Computed values

crystal & symmetry & system & functional & remark & result \\
\hline
ZrTiSe₄ & P2/m, No. 10 & - & DFT-LDA & - & density of states within about 0.4 eV of the Fermi level 0.315 states/eV per atom \\
AgHgAlGaO4 & P-6m2 & 2 + 2 superlattice & DFT (r2SCAN) & - & density of states within about 0.4 eV of the Fermi level 0.285 states/eV per atom \\
Nb₆CoRh & Pm3̄, No. 200 & 1 + 1 superlattice & DFT (PBEsol) & - & density of states within about 0.4 eV of the Fermi level 0.969 states/eV per atom \\
BaAg₂ZnSi & Imm2, No. 44 & - & r2SCAN+SOC & - & density of states within about 0.4 eV of the Fermi level 0.320 states/eV per atom \\
VMoWSi₃C₆ & P3m1, No. 156 & 2 + 2 superlattice & DFT (PBEsol) & - & density of states within about 0.4 eV of the Fermi level 0.429 states/eV per atom \\
marcasite-type OsN₂ & - & - & DFT (r2SCAN) & - & density of states within about 0.4 eV of the Fermi level 0.324 states/eV per atom; shear modulus (Hill average) 241.7 GPa; Young's modulus (Hill average) 599.7 GPa; Poisson's ratio (Hill average) 0.240; longitudinal speed of sound in a polycrystal 7.281 km/s; transverse speed of sound in a polycrystal 4.256 km/s \\
KGaOTe & Pmm2, No. 25 & - & DFT (r2SCAN) & doubtful: the k-mesh, or the interpolation on it, may be too coarse & density of states within about 0.4 eV of the Fermi level 0.168 states/eV per atom \\
TiPd₂ & I4/mmm, No. 139 & - & DFT (r2SCAN) & - & density of states within about 0.4 eV of the Fermi level 0.594 states/eV per atom \\
V2Ru4ZnSi & P4/nmm & 2 + 2 superlattice & AM05 & - & density of states within about 0.4 eV of the Fermi level 0.341 states/eV per atom \\
CrB-type YGe & Cmcm & - & N12 & - & density of states within about 0.4 eV of the Fermi level 0.494 states/eV per atom \\
La₂Y₂GePTe₂ & Cmmm, No. 65 & 3 + 3 superlattice & DFT (PBEsol) & - & density of states within about 0.4 eV of the Fermi level 0.353 states/eV per atom \\
HfMn₂Co₂Zn & P4̄m2, No. 115 & 2 + 2 superlattice & DFT (r2SCAN) & - & density of states within about 0.4 eV of the Fermi level 0.751 states/eV per atom; spin polarisation near the Fermi level -33.25 %; largest spin moment on one atom 3.098 μB \\